DFT results

compound & space group & system & theory & remark & result \\
\hline
tungsten disilicide & No. 139 & free-standing [110] NW (diameter 0.95 nm), 24 atoms/cell, cell formula W8Si16, 300 K, I ∥ wire axis & RPBE on rescaled r2SCAN geometries & not checked against measurements; partly reconstructed from the ideal cut & ballistic Landauer conductance at μ − EF = -0.2 eV 2.89 G₀; ballistic Landauer conductance at μ − EF = -0.1 eV 2.66 G₀; ballistic Landauer conductance at μ − EF = +0.1 eV 2.69 G₀; ballistic Landauer conductance at μ − EF = +0.2 eV 2.24 G₀ \\
scandium trialuminide & No. 221 & free-standing [111] NW (diameter 0.93 nm), 28 atoms/cell, cell formula Al21Sc7, 300 K, I ∥ wire axis & RPBE on rescaled r2SCAN geometries & not checked against measurements; the k-mesh may miscount a channel; run without spin, though it may be magnetic & ballistic Landauer conductance at μ − EF = -0.2 eV 3.71 G₀; ballistic Landauer conductance at μ − EF = -0.1 eV 1.87 G₀; ballistic Landauer conductance at μ − EF = +0.1 eV 1.62 G₀; ballistic Landauer conductance at μ − EF = +0.2 eV 2.86 G₀ \\
nickel monoaluminide & No. 221 & free-standing [111] NW (diameter 0.42 nm), 6 atoms/cell, cell formula Al3Ni3, 300 K, I ∥ wire axis & DFT-r2SCAN & not checked against measurements & ballistic Landauer conductance 3.01 G₀; G_ballistic/A 1.65 ×10¹⁵ S/m²; ballistic conductance per unit area normalised by its bulk value 1.52; σ/σ_bulk (same constant τ) 1.63 \\
tantalum phosphide & No. 109 & free-standing [100] NW (diameter 0.49 nm), 4 atoms/cell, cell formula Ta2P2, 300 K, I ∥ wire axis & PBEsol on rescaled r2SCAN geometries & not checked against measurements; gapped, so only thermal carriers conduct and the value is very unsure & ballistic Landauer conductance 0.665 G₀; G_ballistic/A 0.275 ×10¹⁵ S/m²; ballistic conductance per unit area normalised by its bulk value 5.40; σ/σ_bulk (same constant τ) 1.78 \\
cobalt monosilicide & No. 198 & free-standing [111] NW (diameter 0.75 nm), 32 atoms/cell, cell formula Co16Si16, 300 K, I ∥ wire axis & PBEsol on rescaled r2SCAN geometries & not checked against measurements; partly reconstructed from the ideal cut; a lower magnetic state may have been missed & ballistic Landauer conductance at μ − EF = -0.2 eV 1.36 G₀; ballistic Landauer conductance at μ − EF = -0.1 eV 1.55 G₀; ballistic Landauer conductance at μ − EF = +0.1 eV 1.41 G₀; ballistic Landauer conductance at μ − EF = +0.2 eV 1.10 G₀ \\
CoSi2 & Fm-3m & free-standing 0.42 nm diameter [100] nanowire, 6 atoms per repeat, as Co2Si4, 300 K, current along the wire & DFT-r2SCAN & not checked against measurements; magnetic here, unlike the bulk, perhaps spuriously & ballistic Landauer conductance at μ − EF = -0.2 eV 1.58 G₀; ballistic Landauer conductance at μ − EF = -0.1 eV 1.50 G₀; ballistic Landauer conductance at μ − EF = +0.1 eV 1.30 G₀; ballistic Landauer conductance at μ − EF = +0.2 eV 1.49 G₀ \\
TiN & Fm-3m & free-standing 0.49 nm diameter [110] nanowire, 6 atoms per repeat, as Ti3N3, 300 K, current along the wire & RPBE on rescaled r2SCAN geometries & not checked against measurements; very sensitive to the Fermi level & ballistic Landauer conductance 1.20 G₀; G_ballistic/A 0.478 ×10¹⁵ S/m²; ballistic conductance per unit area normalised by its bulk value 0.389; σ/σ_bulk (same constant τ) 0.179; majority-spin fraction of the ballistic conductance 49 % \\
cobalt aluminide & No. 221 & free-standing [111] NW (diameter 1.06 nm), 38 atoms/cell, cell formula Al19Co19, 300 K, I ∥ wire axis & DFT-PBEsol & not checked against measurements & ballistic Landauer conductance 5.95 G₀; G_ballistic/A 0.527 ×10¹⁵ S/m²; ballistic conductance per unit area normalised by its bulk value 1.20; σ/σ_bulk (same constant τ) 0.652; majority-spin fraction of the ballistic conductance 39 % \\
ruthenium & No. 194 & free-standing [2-1-10] NW (diameter 0.44 nm), 3 atoms/cell, 300 K, I ∥ wire axis & RPBE on rescaled r2SCAN geometries & not checked against measurements & ballistic Landauer conductance at μ − EF = -0.2 eV 2.64 G₀; ballistic Landauer conductance at μ − EF = -0.1 eV 3.21 G₀; ballistic Landauer conductance at μ − EF = +0.1 eV 4.27 G₀; ballistic Landauer conductance at μ − EF = +0.2 eV 5.66 G₀ \\
rhodium silicide & No. 62 & free-standing [010] NW (diameter 0.47 nm), 4 atoms/cell, cell formula Rh2Si2, 300 K, I ∥ wire axis & PBEsol on rescaled r2SCAN geometries & not checked against measurements; very sensitive to the Fermi level & ballistic Landauer conductance 1.86 G₀; G_ballistic/A 0.820 ×10¹⁵ S/m²; ballistic conductance per unit area normalised by its bulk value 2.15; σ/σ_bulk (same constant τ) 2.11 \\
iridium & No. 225 & free-standing [110] NW (diameter 1.24 nm), 23 atoms/cell, 300 K, I ∥ wire axis & DFT-r2SCAN & not checked against measurements; magnetic here, unlike the bulk, perhaps spuriously; functionals differ widely on its moments; its moments gain little, and may vanish with more k-points; a lower magnetic state may have been missed & ballistic Landauer conductance 25.5 G₀; G_ballistic/A 1.64 ×10¹⁵ S/m²; ballistic conductance per unit area normalised by its bulk value 0.817; σ/σ_bulk (same constant τ) 0.548; majority-spin fraction of the ballistic conductance 52 % \\
gold & No. 225 & free-standing [100] NW (diameter 1.07 nm), 21 atoms/cell, 300 K, I ∥ wire axis & RPBE on rescaled r2SCAN geometries & not checked against measurements & ballistic Landauer conductance at μ − EF = -0.2 eV 9.92 G₀; ballistic Landauer conductance at μ − EF = -0.1 eV 10.0 G₀; ballistic Landauer conductance at μ − EF = +0.1 eV 11.8 G₀; ballistic Landauer conductance at μ − EF = +0.2 eV 11.2 G₀ \\